{"formula": "2×1-reconstructed Si₀.₅Ge₀.₅(100) surface, one F per dimer atom", "case": "etch step (*Si)GeF3 + F(g) → *Si• + GeF4(g) (F• breaking the last Ge-Si back bond, from the Ge side; once the site has reacted with 2 F2), at a site where one Ge atom starts bonded to F at 1.70, F at 1.74, F at 1.75, Si at 2.38 Å, 1.22 nm² cell", "xc": "RPBE//r2SCAN+rVV10", "remark": "not checked against measurements; one random arrangement of the alloy", "reaction energy at infinite separation of both reactants and products [eV]": -3.77}